First-principles data

Within r2SCAN+rVV10, the band of the antisymmetric N-C stretch of CH3 bonded to N (2 modes per cell) at the reacting site after the step Si-H* + HfCp(NMe2)3 → Si-Hf(C5H5)(NMe2)2* + HNMe2 on Si(100)-(2×1), with one H on each dimer atom (1.2 nm² cell) (remark: the product may have lower forms) is found to have a mean bond distance of the stretching bonds of 1.448 Å, an interatomic force constant along the bond axis, from the Cartesian Hessian of 20.2 eV/Å² and an assigned motion's contribution to the vibrational band of 80 %. Within optB88-vdW//rev-vdW-DF2, NH$_{3}$* → NH$_{2}$* + H* on Cp-precovered Mo(321) (2.4 Cp/nm²) (surface cell area 1.67 nm²) (remark: the same calculation in rev-vdW-DF2 missed its lab check on clean surfaces' barriers; the layer has a lower arrangement that the search missed) is found to have an E$_{TS}$ − E$_{IS}$, with the adsorbed reactant as initial state of 0.75 eV. Within r2SCAN, V_Ga near the interface of pseudomorphic Al$_{0.5}$Ga$_{0.5}$N on GaN(0001) (1.6 Å into GaN from interface 2, N-polarity (000$\bar{1}$) face of GaN touching Al$_{0.5}$Ga$_{0.5}$N, 4 bonds to N) (remark: one site in one model; a broken-symmetry spin state; the same calculation in HSE06 missed its lab check) is found to have a U_eff (q = 0) of 0.87 eV. Within r2SCAN, a free-standing 0.89 nm thick (0001) film of Re (P63/mmc) (4 atomic layers) (remark: this method missed its lab check on elements' work functions) is found to have a work function of 5.09 eV.